Calculated properties

- F on O's site in amorphous In-Ga oxide (In:Ga = 3:1), at an O site originally bonded to Ga at 1.84 Å, Ga at 1.88 Å, In at 2.18 Å: DFT-r2SCAN (remark: a learned potential made the glass; not checked against measurements; one site in one model) Fermi level, counted upwards from the conduction band minimum, at which the ion takes two electrons and parts into a neutral O vacancy and a distant ion (charge +1) 0.95 eV
- fluorine substituting for oxygen in amorphous indium gallium zinc oxide (In:Ga:Zn = 1:4:1), threefold O site in the pristine host, with Ga at 1.91 Å, Zn at 1.92 Å and In at 2.44 Å: DFT-HSE06 (remark: a learned potential made the glass; not checked against measurements; one site in one model) Fermi level, counted upwards from the conduction band minimum, at which the ion takes two electrons and parts into a neutral O vacancy and a distant ion (charge +1) 0.40 eV
- substitutional F on the O site in amorphous Ga-Zn-O (Ga:Zn = 5:1), O site, d(Ga–O) = 1.81, 1.92 Å and d(Zn–O) = 2.02 Å in the defect-free cell: DFT-HSE06 (remark: a learned potential made the glass; not checked against measurements; one site in one model) Fermi level, counted upwards from the conduction band minimum, at which the ion takes two electrons and parts into a neutral O vacancy and a distant ion (charge +1) 0.10 eV
- substitutional F on the O site in amorphous Ga-Zn-O (Ga:Zn = 1:2), at an O site with original Zn–O bond lengths of 1.90, 1.92, 1.95 and 2.04 Å: DFT-HSE06 (remark: a learned potential made the glass; not checked against measurements; one site in one model) Fermi level, counted upwards from the conduction band minimum, at which the ion takes two electrons and parts into a neutral O vacancy and a distant ion (charge +1) 0.14 eV
- F on O's site in amorphous InGaZnO4, mean over sites: HISS (remark: a learned potential made the glass; not checked against measurements; some of the neutral vacancies are shallow in r2SCAN, and may ionise in a larger cell) Fermi level, counted upwards from the conduction band minimum, at which the ion takes two electrons and parts into a neutral O vacancy and a distant ion (charge +1) 0.27 eV
- O-site F dopant in a-Ga2O3, at the position of a host O atom formerly bound to Ga (1.83 Å), Ga (1.90 Å) and Ga (1.93 Å): HSE06 (relaxed in HSE06) (remark: a learned potential made the glass; not checked against measurements; one site in one model) Fermi level, counted upwards from the conduction band minimum, at which the ion takes two electrons and parts into a neutral O vacancy and a distant ion (charge +1) -0.24 eV
- substitutional Cl on the O site in amorphous Ga-Zn-O (Ga:Zn = 1:1), O site, d(Ga–O) = 1.85, 1.89 Å and d(Zn–O) = 1.97 Å in the defect-free cell: DD-PBE0 (remark: a learned potential made the glass; not checked against measurements; one site in one model) Fermi level, counted upwards from the conduction band minimum, at which the ion takes two electrons and parts into a neutral O vacancy and a distant ion (charge +1) -0.63 eV
- substitutional F on the O site in amorphous In-Zn-O (In:Zn = 1:2), 4-fold O site, pre-defect distances 2.02/2.04 Å to Zn and 2.09/2.16 Å to In: DFT-HSE06 (remark: a learned potential made the glass; not checked against measurements; one site in one model) Fermi level, counted upwards from the conduction band minimum, at which the ion takes two electrons and parts into a neutral O vacancy and a distant ion (charge +1) 0.72 eV
- substitutional Cl on the O site in amorphous Ga-Zn-O (Ga:Zn = 1:5), O site, d(Ga–O) = 1.82, 1.84 Å and d(Zn–O) = 1.98 Å in the defect-free cell: DD-PBE0 (remark: a learned potential made the glass; not checked against measurements; one site in one model) Fermi level, counted upwards from the conduction band minimum, at which the ion takes two electrons and parts into a neutral O vacancy and a distant ion (charge +1) -0.49 eV
- fluorine substituting for oxygen in amorphous indium gallium zinc oxide (In:Ga:Zn = 1:1:4), O site, original bond lengths 1.82 Å (Ga), 1.90 Å (Zn), 1.94 Å (Zn): HSE06 (relaxed in HSE06) (remark: a learned potential made the glass; not checked against measurements; one site in one model) Fermi level, counted upwards from the conduction band minimum, at which the ion takes two electrons and parts into a neutral O vacancy and a distant ion (charge +1) 0.53 eV
- substitutional Cl on the O site in amorphous In-Zn-O (In:Zn = 1:1), original local environment of the O site: 2 Zn at 1.96 and 2.22 Å, 2 In at 2.09 and 2.14 Å: DD-PBE0 (remark: a learned potential made the glass; not checked against measurements; one site in one model) Fermi level, counted upwards from the conduction band minimum, at which the ion takes two electrons and parts into a neutral O vacancy and a distant ion (charge +1) 0.44 eV
- chlorine substituting for oxygen in amorphous indium gallium zinc oxide (In:Ga:Zn = 2:1:1), threefold O site in the pristine host, with Ga at 1.84 Å, Zn at 1.86 Å and In at 2.14 Å: HISS (remark: a learned potential made the glass; not checked against measurements; one site in one model; includes a lasting rearrangement of the glass) Fermi level, counted upwards from the conduction band minimum, at which the ion takes two electrons and parts into a neutral O vacancy and a distant ion (charge +1) 0.31 eV